Calculations on 1T-PdTe$_{2}$ (-3% (0001) biaxial strain) with PET-OMAD-S (machine-learned potential) (remark: without LO-TO splitting) yield an ω$_{max}$(Γ) of 182 1/cm.
With PBEsol, we obtain for ordered Sc$_{0.5}$In$_{0.5}$N (R$\bar{3}$m, #166) (-2.4% equibiaxial strain in (0001), other strain components zero) a strain energy of 22.64 meV per atom and a mean in-plane stress (negative in compression) of -13.46 GPa.
With LDA, we obtain for CSi$_{3}$O$_{8}$ (P3m1, #156) (remark: doubtful) a reciprocal of the direction-averaged inverse hole effective mass of 1.353 m_e.
Calculations on ZrSnSe$_{4}$ (P$\bar{3}$m1, #164) (+1% (0001) biaxial strain) with r²SCAN+D3(BJ) yield a volume of 26 A^3/atom.